{"compound": "gaseous nPrSH", "system": "name: 1-propanethiol", "method": "ωB97M-V without VV10//ωB97X-D3(BJ)", "permanent electric dipole moment [D]": 1.60}
{"compound": "gaseous CoMe(CO)2", "system": "name: dicarbonyl(methyl)cobalt", "method": "ωB97M-V without VV10//ωB97X-D3(BJ)", "permanent electric dipole moment [D]": 2.07}
{"compound": "gaseous MoH(NHSi(NH2)3)(CO)5", "method": "ωB97X-D3(BJ)", "magnitude of the dipole moment [D]": 2.09}
{"compound": "pair of neutral Cr and Ga atoms in vacuum", "system": "lowest state found, a positive value means Ga is the positive end of the dipole", "method": "scalar-relativistic r2SCAN", "dipole moment at R = 0.6 Å [D]": -3.85, "dipole moment at R = 0.7 Å [D]": -4.51, "dipole moment at R = 0.8 Å [D]": -5.05, "dipole moment at R = 0.9 Å [D]": -4.95, "dipole moment at R = 1 Å [D]": -5.09, "dipole moment at R = 1.1 Å [D]": -4.55}